{"formula": "Ga3PAs2", "sg": "P3m1", "case": "+1.5% (0001) biaxial strain", "xc": "PET-MAD-S 1.6 (machine-learned potential)", "average volume per atom [Å³ per atom]": 22}
{"formula": "Sc2InN3", "sg": "C2/m", "xc": "PET-OMat-S (machine-learned potential)", "average volume per atom [Å³ per atom]": 12}